Simulation summary

Crystal	Method	Remark	Radius of the largest interstitial hole, to the nearest nucleus [Å]
Σ3 [1-10]((22-1)/(001)) asymmetric tilt GB of fcc Au	r²SCAN	-	2.20
the asymmetric 21.8° grain boundary (1 -5 3)/(1 -17 5) (Σ21) in bcc Mo	r²SCAN	-	2.19
asymmetric 52.2° grain boundary (5 -11 3)/(-5 -9 7) (Σ31) in CsCl-type RuAl	r²SCAN	a lower structure may exist; without spin, though a magnetic state lies lower	2.14
(30-31) symmetric tilt boundary about the [1-210] axis in hexagonal close-packed Zr	r²SCAN	r2SCAN puts another bulk phase lower; a lower structure may exist; may depend on the cell's size	2.28